- AlAg2Y3 [P4/mmm]: r2SCAN shear modulus 33.8 GPa, Young's modulus 87.3 GPa, Poisson ratio 0.29, density 5.94 g/cm³, hydrostatic bulk modulus 70.2 GPa, universal anisotropy index 0.42
- InY4Ge3 [Pmm2]: r2SCAN shear modulus 52.5 GPa, Young's modulus 129 GPa, Poisson ratio 0.23, density 5.93 g/cm³, hydrostatic bulk modulus 78.8 GPa, universal anisotropy index 0.59
- Sc2Mn2GeSiC [Cm]: r2SCAN shear modulus 66.5 GPa, Young's modulus 165 GPa, Poisson ratio 0.24, density 4.99 g/cm³, hydrostatic bulk modulus 105 GPa, universal anisotropy index 0.59
- ReAl12 [Im-3]: r2SCAN shear modulus 85.7 GPa, Young's modulus 202 GPa, Poisson ratio 0.18, density 4.04 g/cm³, hydrostatic bulk modulus 105 GPa, universal anisotropy index 0.02; vs experiment: density = 3.97 g/cm³ (X-ray)
- AgCu2Pd4 [R-3m]: r2SCAN shear modulus 51.0 GPa, Young's modulus 138 GPa, Poisson ratio 0.36, density 10.9 g/cm³, hydrostatic bulk modulus 163 GPa, universal anisotropy index 0.25
- K3CO3F [R-3c]: r2SCAN shear modulus 15.8 GPa, Young's modulus 41.1 GPa, Poisson ratio 0.30, density 2.55 g/cm³, hydrostatic bulk modulus 34.4 GPa, universal anisotropy index 0.21
- Y6As3PSe2 [C2/m]: r2SCAN shear modulus 56.9 GPa, Young's modulus 139 GPa, Poisson ratio 0.22, density 5.43 g/cm³, hydrostatic bulk modulus 83.7 GPa, universal anisotropy index 0.58
- C8H5NO6 [C2/c]: r2SCAN+rVV10 shear modulus 8.6 GPa, Young's modulus 22.0 GPa, Poisson ratio 0.29, density 1.69 g/cm³, hydrostatic bulk modulus 15.0 GPa, universal anisotropy index 8.4
- TaZrCa2N4 [P2/m]: r2SCAN shear modulus 147 GPa, Young's modulus 352 GPa, Poisson ratio 0.20, density 6.73 g/cm³, hydrostatic bulk modulus 194 GPa, universal anisotropy index 0.06
- SnPd4Sb3 [Imm2]: r2SCAN shear modulus 35.0 GPa, Young's modulus 95.4 GPa, Poisson ratio 0.36, density 9.24 g/cm³, hydrostatic bulk modulus 117 GPa, universal anisotropy index 0.97
- InNiSe2 [Cc]: r2SCAN shear modulus 17.7 GPa, Young's modulus 48.2 GPa, Poisson ratio 0.36, density 5.73 g/cm³, hydrostatic bulk modulus 58.1 GPa, universal anisotropy index 1.7
- Ag5Cu2La4 [P2/m]: r2SCAN shear modulus 13.2 GPa, Young's modulus 36.7 GPa, Poisson ratio 0.40, density 7.48 g/cm³, hydrostatic bulk modulus 58.3 GPa, universal anisotropy index 0.84
- LaMgAgAl [F-43m]: r2SCAN shear modulus 24.5 GPa, Young's modulus 64.4 GPa, Poisson ratio 0.31, density 5.30 g/cm³, hydrostatic bulk modulus 58.0 GPa, universal anisotropy index 0.33
- In5Cu2Ti4 [P2/m]: r2SCAN shear modulus 61.5 GPa, Young's modulus 153 GPa, Poisson ratio 0.24, density 7.35 g/cm³, hydrostatic bulk modulus 99.4 GPa, universal anisotropy index 0.18
- Fe5O8 [C2/m]: r2SCAN+U shear modulus 50.1 GPa, Young's modulus 135 GPa, Poisson ratio 0.35, density 4.82 g/cm³, hydrostatic bulk modulus 141 GPa, universal anisotropy index 2.5
- BaSc2S4 [Cmcm]: r2SCAN shear modulus 39.2 GPa, Young's modulus 99.4 GPa, Poisson ratio 0.27, density 3.69 g/cm³, hydrostatic bulk modulus 71.2 GPa, universal anisotropy index 0.24